Calculated properties

one Sb atom replacing one Sc atom 4.8 Å under the Sc-terminated (010) face of ScSi, cell axes ordered c < a < b by r2SCAN+rVV10 on rescaled rev-vdW-DF2 geometries (remark: the same calculation in rev-vdW-DF2 missed its lab check on pure metals) => ΔE for host + SbH3(g) → host with Sb in place of one Sc + 3/2 H2(g) + Sc(s) 2.21 eV
Ti-site Hf in amorphous Ti35Al15N50, mean of the per-site values by RPBE on r2SCAN geometries (remark: not checked against measurements; a learned potential made the glass) => E_sub with μ_Hf and μ_Ti set to the bulk elements 0.03 eV
substitutional Ru on the Si site 0.5 Å below the Si/Ti-terminated C54-TiSi2(131) surface, a < b < c setting, Ru relaxes off-site by rev-vdW-DF2 (remark: this method missed its lab check on pure metals; a host atom moved far off its site) => Ru_Si defect formation energy with chemical potentials from solid Ru and solid Si 0.42 eV, energy change on moving the impurity to this site from an equivalent site 4.6 Å below the surface -1.00 eV
one Sc atom replacing one Al atom 4.0 Å under the Al-terminated (110) face of Al3Ta by r2SCAN+rVV10 on rescaled rev-vdW-DF2 geometries (remark: the same calculation in rev-vdW-DF2 missed its lab check on pure metals) => Sc_Al defect formation energy with chemical potentials from solid Sc and solid Al 0.83 eV
Rh in place of one Si atom 0.7 Å below the Si/Ti-terminated TiSi(210) surface, axes b < c < a by BEEF-vdW on rescaled rev-vdW-DF2 geometries (remark: the same calculation in rev-vdW-DF2 missed its lab check on pure metals) => Rh_Si defect formation energy with chemical potentials from solid Rh and solid Si 0.76 eV, energy change on moving the impurity to this site from an equivalent site 5.0 Å below the surface -0.29 eV
Sc substituting for one Ru atom 3.9 Å beneath the stepped Ru(10-15) surface by BEEF-vdW on rescaled rev-vdW-DF2 geometries (remark: the same calculation in rev-vdW-DF2 missed its lab check on pure metals) => Sc_Ru defect formation energy with chemical potentials from solid Sc and solid Ru -0.61 eV
H in place of one Ta atom 3.3 Å below the Si-terminated TaSi2(10-12) surface, H sits at the side of the vacancy, whose formation is included by r2SCAN+rVV10 on rescaled rev-vdW-DF2 geometries (remark: the same calculation in rev-vdW-DF2 missed its lab check on pure metals) => substitution energy of H for Ta, H from gaseous ½ H2, Ta returned to solid Ta 3.61 eV, energy change on moving the impurity to this site from an equivalent site 4.2 Å below the surface -0.67 eV
Ti on W's site in amorphous Ru46W28N26, mean over sites by RPBE on r2SCAN geometries (remark: not checked against measurements; a learned potential made the glass; only 2 sites gave a value) => E_sub with μ_Ti and μ_W set to the bulk elements -1.85 eV
one Ir_N substitutional defect at 2.1 Å depth under the TiN(100) surface, structural relaxation displaces iridium from the site by BEEF-vdW on rescaled rev-vdW-DF2 geometries (remark: the same calculation in rev-vdW-DF2 missed its lab check on pure metals) => substitutional energy of Ir in place of N (Ir from bulk Ir, N to NH3 gas − 3/2 H2) 6.13 eV, energy change on moving the impurity to this site from an equivalent site 4.3 Å below the surface -0.62 eV
one Zr_N substitutional defect at 4.8 Å depth under the ε-TaN(10-11) surface with N termination, structural relaxation displaces zirconium from the site by BEEF-vdW on rescaled rev-vdW-DF2 geometries (remark: the same calculation in rev-vdW-DF2 missed its lab check on pure metals; metastable, as a structure with a displaced host atom lies over 1 eV lower) => substitutional energy of Zr in place of N (Zr from bulk Zr, N to NH3 gas − 3/2 H2) 10.41 eV
substitutional Mg atom in the topmost atomic layer of the stepped Rh(211) surface by rev-vdW-DF2 (remark: this method missed its lab check on pure metals) => Mg_Rh defect formation energy with chemical potentials from solid Mg and solid Rh -1.86 eV, energy change on moving the impurity to this site from an equivalent site 4.5 Å below the surface -1.27 eV
W-site In in amorphous W4N, mean of the per-site values by RPBE on r2SCAN geometries (remark: not checked against measurements; a learned potential made the glass) => E_sub with μ_In and μ_W set to the bulk elements 1.54 eV
Rh-for-Si substitution at one site in the top plane of the Si-terminated hexagonal MoSi2(10-11) surface by rev-vdW-DF2 (remark: this method missed its lab check on pure metals) => Rh_Si defect formation energy with chemical potentials from solid Rh and solid Si 0.88 eV, energy change on moving the impurity to this site from an equivalent site 4.5 Å below the surface -0.51 eV
Pd-site In in amorphous Pd80Si20, mean of the per-site values by PBEsol on r2SCAN geometries (remark: not checked against measurements; a learned potential made the glass) => E_sub with μ_In and μ_Pd set to the bulk elements -0.18 eV
Pd at one outermost-plane Si site of the Si-terminated MnP-type RhSi(011) slab, axes chosen so that b < a < c by rev-vdW-DF2 (remark: this method missed its lab check on pure metals) => Pd_Si defect formation energy with chemical potentials from solid Pd and solid Si 1.84 eV, energy change on moving the impurity to this site from an equivalent site 4.2 Å below the surface -1.17 eV
substitutional Hf at the Ni site 0.1 Å below the Ni/Si-terminated NiSi(010) surface, unit cell with b < a < c, Hf leaves the site during geometry optimization by BEEF-vdW on rescaled rev-vdW-DF2 geometries (remark: the same calculation in rev-vdW-DF2 missed its lab check on pure metals; metastable, as a structure with a displaced host atom lies lower) => ΔE for host + Hf(s) → host with Hf replacing one Ni + Ni(s, ferromagnetic) 0.25 eV, energy change on moving the impurity to this site from an equivalent site 5.0 Å below the surface -1.82 eV
Cu-site Ga in amorphous Cu50Ta50, mean of the per-site values by RPBE on r2SCAN geometries (remark: not checked against measurements; a learned potential made the glass; only 2 sites gave a value) => E_sub with μ_Ga and μ_Cu set to the bulk elements -0.48 eV
Zr-substituted NiAl(110) (one Al replaced in the terminating Al/Ni plane) by rev-vdW-DF2 (remark: this method missed its lab check on pure metals) => Zr_Al defect formation energy with chemical potentials from solid Zr and solid Al 0.25 eV, energy change on moving the impurity to this site from an equivalent site 4.2 Å below the surface -0.75 eV
Ta on Ir's site in amorphous Ir45Ta55, mean over sites by r²SCAN (remark: not checked against measurements; a learned potential made the glass; only 2 sites gave a value) => E_sub with μ_Ta and μ_Ir set to the bulk elements 1.01 eV
one Nb atom replacing one Si atom 1.5 Å under the Si-terminated (011) face of IrSi, axes chosen so that b < a < c by rev-vdW-DF2 (remark: this method missed its lab check on pure metals; a whole plane shifted sideways, so it may depend on the slab's size) => Nb_Si defect formation energy with chemical potentials from solid Nb and solid Si 1.17 eV
Ru in place of one Al atom in the top plane of the Al/Ru-terminated RuAl(110) surface by rev-vdW-DF2 (remark: this method missed its lab check on pure metals) => Ru_Al defect formation energy with chemical potentials from solid Ru and solid Al 2.15 eV
amorphous TaB2 with one Ta atom replaced by V, mean of the per-site values by RPBE on r2SCAN geometries (remark: not checked against measurements; a learned potential made the glass) => E_sub with μ_V and μ_Ta set to the bulk elements 0.00 eV
H-doped ferromagnetic Ni(111) (one Ni site substituted, 4.0 Å below the surface), H off-centre in the vacancy, vacancy formation energy included by rev-vdW-DF2 (remark: this method missed its lab check on pure metals) => substitution energy of H for Ni, H from gaseous ½ H2, Ni returned to ferromagnetic solid Ni 1.40 eV
Zn on Ti's site in amorphous TiB2, mean over sites by RPBE on r2SCAN geometries (remark: not checked against measurements; a learned potential made the glass) => E_sub with μ_Zn and μ_Ti set to the bulk elements 2.60 eV
substitutional Ge at the Co site 3.8 Å below the Co/Si-terminated CoSi2(110) surface by rev-vdW-DF2 (remark: this method missed its lab check on pure metals) => ΔE for host + Ge(s) → host with Ge replacing one Co + Co(s, ferromagnetic) 2.47 eV
Rh_Co in CoAl(110) (Al/Co-terminated, site depth 4.1 Å) by r2SCAN+rVV10 on rescaled rev-vdW-DF2 geometries (remark: the same calculation in rev-vdW-DF2 missed its lab check on pure metals; the slab may have a lower magnetic state) => ΔE for host + Rh(s) → host with Rh replacing one Co + Co(s, ferromagnetic) -0.99 eV
Ta-site Sb in amorphous Ru37Ta37N26, mean of the per-site values by PBEsol on r2SCAN geometries (remark: not checked against measurements; a learned potential made the glass; only 2 sites gave a value) => E_sub with μ_Sb and μ_Ta set to the bulk elements 2.50 eV
one As atom replacing one Si atom 5.6 Å under the Si-terminated (021) face of ZrSi2, cell axes ordered c < a < b by rev-vdW-DF2 (remark: this method missed its lab check on pure metals) => ΔE for host + AsH3(g) → host with As in place of one Si + 3/2 H2(g) + Si(s) -0.76 eV
one Nb dopant at a first-layer Cu lattice site of the Cu(111) slab by rev-vdW-DF2 (remark: this method missed its lab check on pure metals) => Nb_Cu defect formation energy with chemical potentials from solid Nb and solid Cu 1.54 eV, energy change on moving the impurity to this site from an equivalent site 4.1 Å below the surface 0.31 eV
Nb on W's site in amorphous WSi2, mean over sites by r²SCAN (remark: not checked against measurements; a learned potential made the glass) => E_sub with μ_Nb and μ_W set to the bulk elements -0.60 eV
Pd in place of one Si atom in the top plane of the Si-terminated tetragonal WSi2(112) surface by BEEF-vdW on rescaled rev-vdW-DF2 geometries (remark: the same calculation in rev-vdW-DF2 missed its lab check on pure metals; metastable, as the impurity lies lower away from the site) => Pd_Si defect formation energy with chemical potentials from solid Pd and solid Si 0.02 eV, energy change on moving the impurity to this site from an equivalent site 4.4 Å below the surface -2.09 eV
Ti-site Pt in amorphous Ti35Al15N50, mean of the per-site values by RPBE on r2SCAN geometries (remark: not checked against measurements; a learned potential made the glass) => E_sub with μ_Pt and μ_Ti set to the bulk elements 2.90 eV